Calculated properties

With rev-vdW-DF2, we obtain for an ordered monolayer of the thiol C4H10S (R-SH → RS* + H*, R = butyl, H* on a surface anion) on bare hexagonal La2O3(0001) (Γ = 2.99 molecules nm⁻², 2/cell) (remark: includes a rearrangement of the surface) a tail gauche bond count of 0 per cell, an average number of bonds to the surface of 3 per molecule and an average length of the bonds between the molecule's sulfur and surface lanthanum of 3.10 Å.

Calculations on an ordered monolayer of the thiol C11H22S (R-SH → RS* + ½ H2, R = undec-10-enyl) on bare Ni(111) (5.5 molecules per nm², 2 per cell) with rev-vdW-DF2 yield a tail gauche bond count of 0 per cell, an average number of bonds to the surface of 2.5 per molecule and an average length of the bonds between the molecule's sulfur and surface nickel of 2.21 Å.

Calculations on an ordered monolayer of the amine C4H11N (R-NH2 → RNH2*, R = butyl) on clean copper (110) surface (Γ = 4.46 molecules nm⁻², 2/cell) with rev-vdW-DF2 yield a tail gauche bond count of 0 per cell, an average number of bonds to the surface of 1 per molecule and an average length of the bonds between the molecule's nitrogen and surface copper of 2.10 Å.

Calculations on an ordered monolayer of the phosphonic acid C11H23O3P (R-PO(OH)2 → RPO3H* + ½ H2, R = undec-10-enyl) on bare Ta(110) (5.21 molecules per nm², 2 per cell) with rev-vdW-DF2 yield a tail gauche bond count of 0 per cell, an average number of bonds to the surface of 2.5 per molecule and an average length of the bonds between the molecule's oxygen and surface tantalum of 2.29 Å.